Simulation summary

Formula & Symmetry & Functional & Lowest zone-center optical phonon frequency (negative if imaginary) [cm-1] & Electron-phonon mass enhancement parameter λ & Average distance an electron travels between collisions at 300 K [nm] \\
\hline
Ni6BSn2 & #225 & DFT-PBEsol & 96.67 & 0.275 & 5.846 \\